Calculated properties

otherwise clean Ge(001)-(2×1) surface, reaction SiCl3* → SiCl2* + Cl* (decomposition of an adsorbed fragment; the group's Cl moves to a surface Ge atom that is two bonds from its site, and its Si atom bonds to a surface Ge atom that is two bonds from its site) at the two atoms of one dimer (Ge-SiCl3 and Ge-Cl), 2.56 nm² cell | transition-state theory on r2SCAN+rVV10 (remark: this method missed its lab check on barriers; a state with two lone dangling bonds may have a lower, spin-polarized form; the saddle may be that of another motion) | log10(k/s⁻¹) at 300 °C 2.6 | log10(k/s⁻¹) at 400 °C 4.1 | log10(k/s⁻¹) at 500 °C 5.3
α-cristobalite SiO2(101) with 4.9 single silanols per nm², reaction O-Fe(C5H5)* + HCOOH → O-Fe(O2CH)* + CpH (co-reactant's ligand exchange; following O-H* + FeCp2 → O-Fe(C5H5)* + CpH; the grafted Fe is bonded to one O and one OH of the surface), 1.63 nm² cell | transition-state theory on r2SCAN+rVV10 (remark: this method missed its lab check on barriers; the products lie above the transition state) | base-10 logarithm of the rate constant (s⁻¹) at 100 °C, with the adsorbed state as the initial state 9.0 | base-10 logarithm of the rate constant (s⁻¹) at 200 °C, with the adsorbed state as the initial state 9.8 | base-10 logarithm of the rate constant (s⁻¹) at 300 °C, with the adsorbed state as the initial state 10.3 | base-10 logarithm of the rate constant (s⁻¹) at 400 °C, with the adsorbed state as the initial state 10.7
bare β-Si3N4(0001), reaction WF5* → WF4* + F* (further dissociation; following WF6 → WF5* + F*; the grafted W is bonded to three N of the surface), 1.50 nm² cell | transition-state theory on rev-vdW-DF2//r2SCAN+rVV10 (remark: not checked against measurements; the starting surface has a lower form) | log10(k/s⁻¹) at 100 °C 4.1 | log10(k/s⁻¹) at 200 °C 6.0 | log10(k/s⁻¹) at 300 °C 7.1 | log10(k/s⁻¹) at 400 °C 8.0
Cl-terminated Si0.5Ge0.5(100)-(2×1) surface with one Cl per dimer atom, etch step (*Ge)(*Si)GeCl2 + Cl(g) → (*Si)GeCl3 + *Ge• (Cl• breaking the Ge-Ge back bond; once the site has reacted with 1 Cl2), at a site where one Ge atom starts bonded to Cl at 2.18, Cl at 2.27, Si at 2.44, Ge at 2.53 Å, 1.22 nm² cell | transition-state theory on r2SCAN+rVV10 (remark: this method missed its lab check on barriers; includes the strain of a crowded layer; one random arrangement of the alloy; semilocal DFT tends to lower or remove radicals' barriers; the saddle may be that of another motion) | base-10 logarithm of the forward rate constant in s⁻¹ at 25 °C, with the adsorbed state as the initial state 10.2 | base-10 logarithm of the forward rate constant in s⁻¹ at 250 °C, with the adsorbed state as the initial state 11.0 | base-10 logarithm of the forward rate constant in s⁻¹ at 600 °C, with the adsorbed state as the initial state 11.5
monoclinic HfO2(-111) ALD starting surface with 2.3 terminal hydroxyls and 2.3 bridging hydroxyls (OH) per nm², reaction Cr(CO)6 → Cr(CO)5* + CO (neutral ligand's displacement), 1.31 nm² cell | transition-state theory on ωB97M-V//r2SCAN+rVV10 (remark: not checked against measurements; a more strongly bound state lies off this path; the barrier may be largely the molecule's release from another site) | base-10 logarithm of the rate constant (s⁻¹) at 100 °C, with the adsorbed state as the initial state -5.3 | base-10 logarithm of the rate constant (s⁻¹) at 200 °C, with the adsorbed state as the initial state -1.3 | base-10 logarithm of the rate constant (s⁻¹) at 300 °C, with the adsorbed state as the initial state 1.4 | base-10 logarithm of the rate constant (s⁻¹) at 400 °C, with the adsorbed state as the initial state 3.3
Si(100)-(2×1), with one H on each dimer atom, reaction Si-H* + AlCl3 → Si-Cl* + AlHCl2 (ligand's swap with surface hydrogen), 1.18 nm² cell | transition-state theory on rev-vdW-DF2//r2SCAN+rVV10 (remark: not checked against measurements; the products lie above the transition state) | log_10 k(300 °C) for barrier crossing by the adsorbed reactant (k in s⁻¹) 5.7 | log_10 k(400 °C) for barrier crossing by the adsorbed reactant (k in s⁻¹) 6.7